Compound & System & Theory & Nearest-neighbour Li–O distance, charge state -1 [Å] & Displacement of Li from the lattice site in charge state -1 [Å] & Nearest-neighbour Li–O distance, charge state -2 [Å] & Displacement of Li from the lattice site in charge state -2 [Å] \\
\hline
YAG (YAG) & point defect Li$_\text{Y}$ & HSE06 & 1.99 & 0.68 & 2.32 & 0.03 \\